DFT results

DFT (r2SCAN) predicts that La3RuAu (Pnma) has a ħω_p of 2.03 eV, a Fermi velocity vF (rms) of 2.61 ×10⁵ m/s, an electrical resistivity times electron MFP of 33.8 ×10⁻¹⁶ Ω m², a plasma frequency along the direction where it is lowest of 1.83 eV, a maximum plasma frequency of 2.36 eV and a ρλ along the most favorable axis of 26.6 ×10⁻¹⁶ Ω m².